First-principles data

Compound, Space group, experiment, Theory, E_form [eV atom⁻¹]
Rb₃AsTeS₃, "Pnma, orthorhombic", -, r2SCAN, -0.94
La₂O₃, "I4̄3d, cubic", "La2O3 (A-type hexagonal, P-3m1): formation enthalpy -1790 kJ/mol, or -3.72 eV/atom (298 K)", r2SCAN, -3.33